ScCuF4 (Cmmm, no. 65), P = 1 GPa by PBEsol (remark: doubtful) → lattice constant b 7.220 Å